Simulation summary

According to r2SCAN+rVV10, a Si atom (in C4H12NO3Si; bonded to H, O and N, and to O of the surface) of the adsorbed product of the step O-SiH2(NHtBu)* + O3 → O-SiH(NHtBu)(OOOH)* (earlier: SiH2(NHtBu)2 binds at O-H and loses NHtBu as tBuNH2) on α-cristobalite SiO₂(101) with 4.9 Q³ silanols/nm² (at a coverage of 0.61/nm²) (remark: the product may have lower forms) has a d_Si-H of 1.47 angstrom, a d_Si-O of 1.67 angstrom, a d_Si-N of 1.74 angstrom, a d(Si–O_surf) of 1.61 angstrom and a height above the topmost non-hydrogen atom of the adsorbate-free surface of 1.5 angstrom.
According to r2SCAN ΔSCF on HSE06 geometries, an N atom (bonded to 2 Al at 1.87 to 1.89 Å and 2 Ga at 1.95 to 1.99 Å; 3.3 Å from the defect's centre; 4.1 Å into the Al0.25Ga0.75N from the interface at the Ga face (0001) of Al0.25Ga0.75N) at an N vacancy (charge -1; 4.0 Å into the Al0.25Ga0.75N from the interface at the Ga face (0001) of Al0.25Ga0.75N) in a stack of Al2O3 on Al0.25Ga0.75N(0001) (remark: atoms' shifts narrowly missed their lab check; one small model of the interface; the glass has partly ordered) has a N 1s core-level shift (CLS) referenced to the same atom in the defect-free cell of -0.77 eV.
According to r2SCAN on HSE06 geometries, a complex of substitutional Ta on the Sn site and substitutional Al on the Sn site (Ta_Sn–Al_Sn) in rutile SnO₂ (charge +1, spin 1/2, about Cs symmetry, nucleus: Sn with 6 O at 2.01 to 2.21 Å, 2.21 Å from the atom with the most spin) has a spin density integrated over the atom's Voronoi cell of -0.006 electrons.
At the r2SCAN+rVV10 level, layered hexagonal AlN doped with 8.33 cat% Y, held flat (wz (0001) in-plane lattice, ε∥ = 0%, 1 SQS, Al₄₄Y₄N₄₈) shows a mean atomic charge of Al from Bader analysis of 2.52 e, a mean atomic charge of Y from Bader analysis of 1.93 e and a mean atomic charge of N from Bader analysis of -2.47 e.
According to harmonic transition-state theory on r2SCAN+rVV10//rev-vdW-DF2, the dissociation step *Ru(PF₃)₃ → *Ru(PF₃)₂ + *PF₃ on the (110) facet of RuAl terminated by both Al and Ru (remark: the same calculation in rev-vdW-DF2 missed its lab check on barriers; the slab's lower magnetic state isn't used) has a log10 of the rate constant of the forward reaction in s⁻¹ at 200 °C of 10.1, a log10 of the rate constant of the forward reaction in s⁻¹ at 300 °C of 10.6 and a log10 of the rate constant of the forward reaction in s⁻¹ at 400 °C of 10.9.
At the DD-PBE0 on HSE06 geometries level, substitutional Pd on the Al site (Pd_Al) in 2H-AlN (charge 0, spin 3/2, about C3v symmetry, nucleus: N with 4 Al at 1.88 to 1.90 Å, 4.8 Å from the atom with the most spin, mean of 6 alike) shows a ¹⁴N isotropic hyperfine coupling constant of 0.71 MHz, a ¹⁴N anisotropic hyperfine constant b (A∥ = a + 2b) of 0.31 MHz, a ¹⁴N quadrupole coupling constant e²qQ/h of -0.13 MHz and a spin density integrated over the atom's Voronoi cell of 0.015 electrons.
At the harmonic transition-state theory on RPBE//rev-vdW-DF2 level, the reaction WO(OH)Cl₂* + H* → WOCl₂* + H₂O* on the W(110) surface (remark: the path's real top is probably higher; only an estimate, as no saddle converged; further bonds break past the saddle) shows a log10 of the forward rate constant in site⁻¹ s⁻¹ at 200 °C and unit coverages of -3.7, a log10 of the forward rate constant in site⁻¹ s⁻¹ at 300 °C and unit coverages of -0.9, a log10 of the forward rate constant in site⁻¹ s⁻¹ at 400 °C and unit coverages of 1.1 and a log10 of the backward rate constant in site⁻¹ s⁻¹ at 300 °C and unit coverages of 8.5.
At the TASK level, V_C near the interface of SiO₂ on the 4H polytype of SiC, (11̄00) face (1.2 Å inside the 4H-SiC as measured from interface 2, site with 4 bonds to Si) (remark: one site in one model; the carrier is trapped on other atoms nearby; involves a charge that breaks a bond of the interface's own; the same calculation in HSE06 missed its lab check) shows a position of the 0/-2 charge transition level relative to the valence-band maximum of 4H-SiC of 2.39 eV.
According to PBEsol ΔSCF on r2SCAN+rVV10 geometries, a Cl atom (bonded to Ta) of intact adsorbed TaCl5 on bare GaN(10-10) (coverage 1.01 per nm²) (remark: not checked against measurements; partly dissociated, with a bond stretched by over 18%) has a core-level Cl 2p3/2 binding-energy shift relative to Cl bonded to Ta in gaseous TaCl₅, a mean over 5 such atoms of -2.57 eV.
According to rev-vdW-DF2, the reaction CH3CH2I* → C2H5* + I* on Ru(0001) precovered with 1.3 dmpd per nm² (1.59 nm² cell, dmpd: 2,4-dimethylpentadienyl) (remark: this method missed its lab check on clean surfaces' barriers; further bonds break past the saddle) has a forward activation barrier from the adsorbed reactant of 0.18 eV and a reverse activation energy relative to the separately adsorbed products of 1.74 eV.
According to HISS, H_i in amorphous In₂O₃ (180-atom cell, configuration 7, Fermi energy at the conduction band edge, ½H₂ reference) (remark: a learned potential made the glass; the activation energy is too high, to judge by measurements) has a sum of the lowest formation energy and the long-range migration barrier, charge +1 of 0.08 eV.
According to LDA on PBEsol geometries, randomly placed Sn atoms on Al sites in CuAl₂ intermetallic in I4/mcm (18% of Al sites, equivalent to 11.9 per 100 total lattice sites) has a DOS at EF of 0.28 states/(eV atom).